DFT results

r2SCAN run on diamond-cubic Ge, Au interstitial (remark: the guest may have taken a host atom's site) finished: d_min(Au–Ge), q = -1 = 2.34 Å
r2SCAN+rVV10 run on α-GeTe (space group R3m), interstitial Au finished: d_min(Au–Ge), q = +1 = 2.51 Å